Calculated properties

CrC2 (P6222) by DFT (PBEsol) => average DOS within approximately ±0.2 eV of the Fermi level 0.506 states/eV per atom